formula, symmetry, method, result
BaHoFe₂O₅, Pmma, r2SCAN+U, minimum iron–oxygen bond distance d_min 1.89 angstrom; minimum holmium–oxygen bond distance d_min 2.38 angstrom; minimum barium–oxygen bond distance d_min 2.78 angstrom
Sc4BiSe2, Cmcm, r2SCAN, minimum scandium–selenium bond distance d_min 2.60 angstrom; minimum scandium–bismuth bond distance d_min 2.96 angstrom
Th₅Fe₁₉P₁₂, C2/m, r2SCAN, minimum iron–phosphorus bond distance d_min 2.25 angstrom; minimum thorium–phosphorus bond distance d_min 2.91 angstrom
Lu(TeO₃)Br, Pnma, r2SCAN, minimum tellurium–oxygen bond distance d_min 1.85 angstrom; minimum lutetium–oxygen bond distance d_min 2.13 angstrom; minimum lutetium–bromine bond distance d_min 2.91 angstrom
Na₄CrSbO₆, C2, r2SCAN+U, minimum antimony–oxygen bond distance d_min 2.02 angstrom; minimum chromium–oxygen bond distance d_min 2.04 angstrom; minimum sodium–oxygen bond distance d_min 2.25 angstrom
Ca₃Ga₂, Immm, r2SCAN, shortest Ga–Ga distance 2.51 angstrom; minimum calcium–gallium bond distance d_min 3.18 angstrom
La₂Pd₃AuSn₂, P3m1, r2SCAN, minimum palladium–tin bond distance d_min 2.76 angstrom; minimum gold–tin bond distance d_min 2.95 angstrom; minimum lanthanum–palladium bond distance d_min 2.97 angstrom
Co₂Zn₃Si, Fd3̄m, r2SCAN, minimum cobalt–silicon bond distance d_min 2.29 angstrom; minimum cobalt–zinc bond distance d_min 2.48 angstrom